First-principles data

HSE06 run on alpha-aluminium oxide (R-3c), Re_Al defect, charge -1, spin 1/2, about C1 symmetry, nucleus: Al with 6 O at 1.81 to 1.98 Å, 3.47 Å from the atom with the most spin (remark: the isotropic part lacks core polarization) finished: isotropic ²⁷Al hyperfine coupling a = 11.4 MHz, axial ²⁷Al hyperfine coupling b (A∥ = a + 2b) = 0.95 MHz
HSE06 run on wurtzite aluminum nitride, N_i-Ga_Al pair, charge +2, spin 1/2, about C1 symmetry, nucleus: Al with 4 N at 1.83 to 2.00 Å, 2.48 Å from the atom with the most spin (remark: the isotropic part lacks core polarization) finished: isotropic ²⁷Al hyperfine coupling a = 26.4 MHz, axial ²⁷Al hyperfine coupling b (A∥ = a + 2b) = 5.10 MHz
r2SCAN on HSE06 geometries run on 3C-silicon carbide, C_Si-Al_Si pair, 3C polytype, charge 0, spin 1/2, about Cs symmetry, nucleus: Al with 4 C at 1.95 to 2.19 Å, part of the defect, 2.19 Å from the atom with the most spin (remark: the isotropic part lacks core polarization) finished: isotropic ²⁷Al hyperfine coupling a = -30.7 MHz, axial ²⁷Al hyperfine coupling b (A∥ = a + 2b) = 10.3 MHz
r2SCAN on HSE06 geometries run on diamond (carbon), Be_C-Al_C pair, charge 0, spin 1/2, about Cs symmetry, nucleus: Al with 6 C at 1.87 to 2.22 Å and 1 Be at 1.94 Å, part of the defect, 1.97 Å from the atom with the most spin (remark: the isotropic part lacks core polarization) finished: isotropic ²⁷Al hyperfine coupling a = -44.0 MHz, axial ²⁷Al hyperfine coupling b (A∥ = a + 2b) = 10.5 MHz
r2SCAN on HSE06 geometries run on monoclinic zirconium oxide (P21/c), Al_Zr-Al_Zr pair, charge -1, spin 1/2, about C1 symmetry, nucleus: Al with 6 O at 1.88 to 2.01 Å, part of the defect, 1.92 Å from the atom with the most spin (remark: this charge is never the stable one; the isotropic part lacks core polarization) finished: isotropic ²⁷Al hyperfine coupling a = -20.3 MHz, axial ²⁷Al hyperfine coupling b (A∥ = a + 2b) = 0.88 MHz
DD-PBE0 on HSE06 geometries run on α-germanium, N_Ge-Al_Ge pair, at the measured lattice, charge -1, spin 1/2, about Cs symmetry, nucleus: Al with 1 N at 1.90 Å and 3 Ge at 2.49 to 2.54 Å, part of the defect, 3.61 Å from the atom with the most spin (remark: this charge is never the stable one; the isotropic part lacks core polarization) finished: isotropic ²⁷Al hyperfine coupling a = -3.48 MHz, axial ²⁷Al hyperfine coupling b (A∥ = a + 2b) = 0.79 MHz
r2SCAN on HSE06 geometries run on ordered Hf0.5Zr0.5O2 (Pc), W_Hf-Al_Hf pair, polar orthorhombic phase, Hf and Zr in alternate (001) planes, charge -1, spin 1, about C1 symmetry, nucleus: Al with 6 O at 1.89 to 2.13 Å, part of the defect, 3.72 Å from the atom with the most spin (remark: the isotropic part lacks core polarization) finished: isotropic ²⁷Al hyperfine coupling a = 4.29 MHz, axial ²⁷Al hyperfine coupling b (A∥ = a + 2b) = 0.55 MHz
DD-PBE0 on HSE06 geometries run on h-boron nitride, O_N-Al_B pair, at the measured lattice, charge 0, spin 1/2, about Cs symmetry, nucleus: Al with 3 N at 1.78 to 2.26 Å and 1 O at 1.88 Å, part of the defect, 2.34 Å from the atom with the most spin (remark: the isotropic part lacks core polarization) finished: isotropic ²⁷Al hyperfine coupling a = 513 MHz, axial ²⁷Al hyperfine coupling b (A∥ = a + 2b) = 31.1 MHz